Simulation summary

compound; system; theory; remark; Zn 2p3/2 binding energy (referenced to the vacuum level of the adsorbate-free surface, calibrated to one measured line) [eV]
hydrogen-passivated Ge(100)-2×1 surface with a single H on every dimer atom; "Zn atom (in C2H5Zn; bonded to C, and to Ge of the surface) of the adsorbed product of the step Ge-H* + ZnEt2 → Ge-ZnEt* + C2H6, surface coverage 0.78 nm⁻²"; r2SCAN ΔSCF on r2SCAN+rVV10 geometries; "its lab check passed, but had no case like this; its calibration, in a metal, may not carry over; the product may have lower forms"; 1027.06